Calculated properties

Compound & Case & Method & Remark & Result \\
\hline
ZrO₂:Ce in the polar orthorhombic phase at 12.5% cation substitution, the dopants filling adjacent (100) cation planes in turn & Zr₂₈Ce₄O₆₄ cell at its equilibrium lattice parameters & DFT-LDA & - & lattice parameter a 5.249 Å; cell parameter b 5.069 Å; c 5.080 Å \\
wurtzite AlN with Mg on 25% of the cation sites and Sn on 25% of the cation sites & stress-free, one quasi-random Al24Mg12Sn12N48 cell & HSE06 hybrid DFT & not checked against measurements & lattice parameter a 3.263 Å; c 5.206 Å \\